Q: What does DFT-r2SCAN give for bulk GaP (F-43m) in which 3.12% of the phosphorus sites are occupied by germanium (impurity density 7.7×10²⁰ cm⁻³) (neutral dopants arranged periodically, fixed undoped r2SCAN cell, without spin-orbit interaction) (remark: not checked against measurements)?
A: The free-hole count per dopant is 1.

Q: What does r²SCAN on r²SCAN+rVV10 geometries give for WS2 (2H polytype, P63/mmc) containing 3.7×10²⁰ Sb atoms per cm³ on 1% of its S lattice sites (layered bulk, neutral dopants in a periodic supercell, undoped r2SCAN+rVV10 lattice parameters, without SOC) (remark: not checked against measurements)?
A: The free-hole count per dopant is 1.

Task: estimate the DFT-r2SCAN result for SiGe (F-43m) with Zn on 1.56% of the Ge sites (3.7×10²⁰ cm⁻³) (ordered alloy, periodic array of neutral dopants, at the undoped r2SCAN lattice, no spin-orbit coupling) (remark: not checked against measurements).
Answer: free-hole count per dopant 2

Q: What does DFT-r2SCAN give for bulk GaP (F-43m) in which 1.56% of the gallium sites are occupied by zinc (impurity density 3.9×10²⁰ cm⁻³) (neutral dopants arranged periodically, fixed undoped r2SCAN cell, without spin-orbit interaction) (remark: not checked against measurements)?
A: The free-hole count per dopant is 1.

Task: estimate the DFT-r2SCAN result for bulk AlAs (F-43m) in which 1.56% of the aluminum sites are occupied by beryllium (impurity density 3.4×10²⁰ cm⁻³) (neutral dopants arranged periodically, fixed undoped r2SCAN cell, without spin-orbit interaction) (remark: not checked against measurements).
Answer: free-hole count per dopant 1

Task: estimate the HSE06 on r²SCAN geometries result for BAs (F-43m) with Zn on 6.25% of the B sites (2.3×10²¹ cm⁻³) (periodic array of neutral dopants, at the undoped r2SCAN lattice, no spin-orbit coupling) (remark: not checked against measurements).
Answer: free-hole count per dopant 1 and theoretical E_g (undoped host) 1.825 eV

Q: What does TASK on r²SCAN geometries give for bulk ZnTe (F-43m) in which N substitutes for 6.25% of the Te (N_N = 1.1×10²¹ cm⁻³) (without spin-orbit coupling, r2SCAN+rVV10 cell size and shape kept as before doping, periodically spaced neutral dopants) (remark: not checked against measurements)?
A: The free-hole count per dopant is 1.

Task: estimate the HSE06 on r²SCAN geometries result for bulk AlAs (F-43m) in which 3.12% of the aluminum sites are occupied by beryllium (impurity density 6.8×10²⁰ cm⁻³) (neutral dopants arranged periodically, fixed undoped r2SCAN cell, without spin-orbit interaction) (remark: not checked against measurements).
Answer: free-hole count per dopant 1 and theoretical E_g (undoped host) 2.086 eV